Computed values

With PBEsol, we obtain for Cu substituting for Pt (site 2 of 4) in Zr2NbPt9 [P4/mmm] (1 in 18) a ΔE$_{sub}$ of 1.50 eV.

With HSE12s, we obtain for the (10$\bar{1}$0) V$_2$FePt$_6$ surface [P$\bar{6}$2m, No. 189] (6.4 Å thick film) (remark: not the ground state) a work function Φ of 4.91 eV.

With mTASK, we obtain for the neutral F interstitial ($\mathrm{F_{i}}$) in NaFeAlH$_6$ [P312, No. 149] (cell size N$_{atoms}$ = 72) a net spin magnetic moment per cell of 1.012 μB.

With PBEsol, we obtain for a neutral Ta vacancy (9-fold site) in Ta2Si [Pnma] (24-atom cell, Si-rich) a formation energy E$_f$ of 2.80 eV.

With PBEsol, we obtain for a neutral Ge vacancy ($\mathrm{V_{Ge}}$) (site 4 of 8) in ordered GeS$_{0.125}$Se$_{0.75}$Te$_{0.125}$ [P1, No. 1] (cell size N$_{atoms}$ = 32) a calculated ε(lowest unoccupied) − ε(highest occupied) of 0.000 eV.

With rVV10, we obtain for ordered InSbSe$_{1.5}$Te$_{1.5}$ [P1, No. 1] a volume of 30.3 Å³/atom.

With r2SCAN, we obtain for a neutral B vacancy ($\mathrm{V_{B}}$) in Ga$_3$BN$_2$P$_2$ [P3m1, No. 156] (cell size N$_{atoms}$ = 32) a displacement d$_{max}$ of the most displaced host atom of 0.212 angstrom.

With r2SCAN, we obtain for the (110) Ti$_3$Ni$_2$ surface [P4/mmm, No. 123] (4.2 Å thick film) a surface formation energy of 1.76 J m⁻².